Simulation summary

GGA-PBEsol predicts that the (1 0 3) surface of tetragonal iron aluminum silicide (Fe3AlSi2) [No. 123] (no spin) has a workfunction of 4.98 eV.
r²SCAN gives monoclinic indium gallium arsenide (InGa2As3) [No. 9] a compression modulus of 67 GPa.
HSE gives monoclinic Ag2CdSiSeS3 [No. 8] a theoretical band gap of 1.86 eV.
r²SCAN gives monoclinic Ba8ZrW16O51(TeO3)7 [No. 8] an E_form of -2.36 eV per atom.